Calculated properties

1. clean Co(0001), surface Co atom (bonded to 9 Co, and to O and C of the adsorbate; 0.1 Å above the adsorbate-free surface's top heavy atom) beside the adsorbed product of the step W(CO)5* → W(CO)4* + CO* (earlier: W(CO)6 dissociates at its bond to CO), adsorbate coverage of 1.19 per nm²: PBEsol ΔSCF on r2SCAN+rVV10 geometries (remark: its lab check passed, but had no case like this; its calibration, in a metal, may not carry over; the product may have lower forms; about the mean of a spin-split line) Co 2p3/2 core-level binding energy relative to EF (calibrated against one experimental peak) 778.18 eV